InGa3P2Sb2 in Pm, -4.5% uniaxial strain along [100], other dimensions held
functional: r2SCAN
calculated electronic band gap: 0.0 eV

ZrSn$_{2}$S$_{3}$Se$_{3}$ in P3m1, trigonal, in the ZrPt$_{2}$S$_{3}$Se$_{3}$ lattice
functional: HSE06+D3(BJ)
remark: doubtful: the gap is so narrow that the bands may be crossed or inverted
calculated electronic band gap: 0.0 eV

Al$_{2}$GeO$_{5}$ in Cmcm, orthorhombic
functional: B3LYP
calculated electronic band gap: 6.3 eV

ordered Hf$_{0.5}$Ti$_{0.5}$SeTe in P$\bar{3}$m1, trigonal, ε = +1.5% along [11$\bar{2}$0], all other strain components zero
functional: BEEF-vdW
calculated electronic band gap: 0.0 eV

Cs2LiInCl6 in Fm-3m
functional: HSE06
calculated electronic band gap: 4.3 eV

LaBrClI in Pm, monoclinic, [100], [010] shear strain component = +3.38%
functional: LDA (VWN)
calculated electronic band gap: 2.5 eV

Al8NP7 in P-4m2
functional: GW (G₀W₀@r2SCAN)
calculated electronic band gap: 1.8 eV

Cs$_{2}$RbGaF$_{6}$ in R$\bar{3}$, rhombohedral
functional: SCAN+rVV10
remark: doubtful
calculated electronic band gap: 7.2 eV